r²SCAN predicts that CaPdSn (Pnma, orthorhombic) has an elastic stiffness constant C44 of 37.9 GPa, an elastic stiffness constant C55 of 18.8 GPa and an elastic stiffness constant C66 of 22.6 GPa.
r2SCAN+rVV10 predicts that C₅H₄CdN₁₀ (P1̄, triclinic) has an elastic stiffness constant C24 of -3.1 GPa, an elastic stiffness constant C25 of 1.5 GPa, an elastic stiffness constant C26 of -2.9 GPa, an elastic stiffness constant C34 of -0.7 GPa, an elastic stiffness constant C35 of 2.5 GPa and an elastic stiffness constant C36 of -1.3 GPa.
r²SCAN gives AgGeO(AsO4) (C2/c) an elastic stiffness constant C44 of 15.8 GPa, an elastic stiffness constant C55 of 84.7 GPa, an elastic stiffness constant C66 of 40.9 GPa, an elastic stiffness constant C15 of 23.3 GPa, an elastic stiffness constant C25 of 5.4 GPa and an elastic stiffness constant C35 of -20.4 GPa.
r²SCAN predicts that Co₃Al₉Si (P6₃/mmc, hexagonal) has an elastic stiffness constant C11 of 254 GPa, an elastic stiffness constant C12 of 103 GPa, an elastic stiffness constant C13 of 64.4 GPa, an elastic stiffness constant C33 of 292 GPa and an elastic stiffness constant C44 of 85.7 GPa.
r²SCAN gives La2Pd4InGa3 (P-4m2) an elastic stiffness constant C11 of 138 GPa, an elastic stiffness constant C12 of 68.1 GPa, an elastic stiffness constant C13 of 98.7 GPa, an elastic stiffness constant C33 of 121 GPa, an elastic stiffness constant C44 of 22.5 GPa and an elastic stiffness constant C66 of 6.5 GPa.
r2SCAN+rVV10 gives GaSiTe₃ (C2/m, monoclinic) (remark: elastically unstable) an elastic stiffness constant C46 of -4.7 GPa.
r²SCAN gives AgScCr₂O₈·2H₂O (P1̄, triclinic) an elastic stiffness constant C44 of 14.7 GPa, an elastic stiffness constant C55 of 29.6 GPa, an elastic stiffness constant C66 of 15.2 GPa, an elastic stiffness constant C14 of 2.1 GPa, an elastic stiffness constant C15 of 1.5 GPa and an elastic stiffness constant C16 of -5.2 GPa.
r2SCAN+rVV10 predicts that LaInSnBi (Pmmm, orthorhombic) has an elastic stiffness constant C44 of 31.2 GPa, an elastic stiffness constant C55 of 35.5 GPa and an elastic stiffness constant C66 of 37.0 GPa.
r²SCAN predicts that BaCaGe (Pnma, orthorhombic) has an elastic stiffness constant C44 of 26.6 GPa, an elastic stiffness constant C55 of 18.2 GPa and an elastic stiffness constant C66 of 23.2 GPa.
r²SCAN predicts that YCuGa₄ (Cmcm, orthorhombic) has an elastic stiffness constant C44 of 16.2 GPa, an elastic stiffness constant C55 of 48.8 GPa and an elastic stiffness constant C66 of 30.4 GPa.
r²SCAN predicts that La₂WMoC₃ (Cm, monoclinic) has an elastic stiffness constant C44 of 82.4 GPa, an elastic stiffness constant C55 of 88.7 GPa, an elastic stiffness constant C66 of 86.6 GPa, an elastic stiffness constant C15 of 7.8 GPa, an elastic stiffness constant C25 of 9.2 GPa and an elastic stiffness constant C35 of 37.1 GPa.
r2SCAN+rVV10 predicts that Ca2RhIn (Cm) has an elastic stiffness constant C44 of 16.0 GPa, an elastic stiffness constant C55 of 21.7 GPa, an elastic stiffness constant C66 of 28.5 GPa, an elastic stiffness constant C15 of -2.2 GPa, an elastic stiffness constant C25 of 8.2 GPa and an elastic stiffness constant C35 of -1.7 GPa.